First-principles data

| compound | space group | theory | E_f [eV atom⁻¹] |
|---|---|---|---|
| Ti7Rh9 | Cmm2 | DFT (r2SCAN) | -0.76 |